DFT results

rock-salt HfC (space group Fm-3m), +3% biaxial strain in the (111) plane
functional: SG4
computed band gap: 0.00 eV

In4IrCuSr2 (space group Amm2, #38)
functional: r²SCAN+rVV10
volume per atom: 23.8 Å3/atom

IrW2Ta2 (space group I4/mmm, #139)
functional: PET-OMat-S (machine-learned potential)
elastic stiffness constant C44: 93.58 GPa
VRH Poisson's ratio: 0.369
longitudinal acoustic velocity (polycrystalline average): 4.415 km/s
transverse sound velocity v_t of the polycrystalline aggregate: 2.011 km/s
Θ_D (elastic): 264.1 K

ZnLaAsN (space group R3m, #160)
functional: MACE-MPA-0 (machine-learned potential)
remark: doubtful: it relaxed to a cell whose proportions differ from the given one's by over 8%
formation energy per atom: -0.75 eV atom⁻¹

AgInS2 (space group C2/m)
functional: r²SCAN
highest Γ-point phonon frequency of the simulation cell: 376.9 cm^-1

GaInN2 (space group P3m1, #156), uniaxial strain ∥ [0001]: -3%, transverse dimensions constant
functional: GFN1-xTB (tight binding)
remark: without LO-TO splitting
highest Γ-point phonon frequency: 494 cm^-1

Cr2WO8 (space group P-3m1, #164), keeping the WMo2O8 lattice
functional: PBEsol+DMFT
largest long-lived d-shell local moment in the paramagnetic state: 0.367 μB
highest instantaneous on-site magnetic moment of the d electrons: 1.754 μB
mass enhancement m*/m: 1.374

Pb3MgSe2Te2 (space group R3m), +2% biaxial strain in the (10-10) plane, other dimensions held
functional: PBEsol
remark: without LO-TO splitting
highest Γ-point phonon frequency: 202 cm^-1

Mo2TaSiC4 (space group P3m1, #156)
functional: LAK
formation energy per atom: 0.07 eV atom⁻¹

Ca2OTe (space group P4/nmm, #129)
functional: LDA
m_h* (harmonic average over directions): 0.665 m_0
Voigt–Reuss–Hill shear modulus: 21.85 GPa
Hill-averaged Young's modulus: 58.72 GPa
elastic stiffness constant C11: 94.87 GPa
elastic stiffness constant C12: 89.14 GPa

Na2Li2CaP2 (space group R-3m)
functional: M05-2X
computed band gap: 3.90 eV

TaWGeSi3 (space group Amm2, #38)
functional: PET-MAD-S 1.6 (machine-learned potential)
volume per atom: 14.2 Å3/atom